gas-phase protolysis WH2Cp2 + CH3SH → WH2(CH3S)Cp + CpH
functional: ωB97X-D3(BJ)
R_W–C (reacting bond in reactant 1): 2.22 Å
MBO(W–C) for the reacting bond in the first reactant: 2.46
W partial charge in the first reactant (Hirshfeld scheme): 0.17 e
second reactant's reacting H–S bond length: 1.34 Å
Mayer bond order of the reacting H-S bond in the second reactant: 0.98